Calculated properties

According to r²SCAN+rVV10, cubic Sr(OH)Br [#198] has a cell volume per atom of 19.2 Å³ per atom. According to HSE06 hybrid DFT, orthorhombic KAlS2 [#19] has a calculated band gap Eg of 4.53 eV.